Simulation summary

When TiCrSi4 (titanium chromium silicide) in #3 is calculated with DFT (r2SCAN), the magnetic moment is 0.0 μB/atom.